We ran r2SCAN on Mo segregated at the Σ5 (310)[001] symmetric tilt grain boundary in fcc Cu (areal solute density 1/0.81 nm⁻²) (remark: this method missed its lab check) and found that its segregation energy from a substitutional site in bulk Cu (negative if bound) (most stable site) is -0.82 eV.